tetragonal (P42/nmc) HfO2 with Y on 12.5% of the cation sites and compensating vacancies on 3.12% of the O sites, clamped to the polar phase's (001) plane at -2% biaxial strain, in its own lowest orientation, one quasi-random Hf28Y4O62 cell by r2SCAN+rVV10 (remark: this method missed its lab check; the tetragonal cell is distorted, and is tetragonal only on average) → mean strain-clamped static permittivity, electronic plus ionic 29.0, total (electronic + ionic) out-of-plane dielectric constant at fixed strain, with the fourfold axis normal to the film 25.0, lowest principal static dielectric constant at constant strain 24.4, intermediate principal static dielectric constant at constant strain 27.3, largest principal low-frequency dielectric constant, clamped (fixed strain) 35.4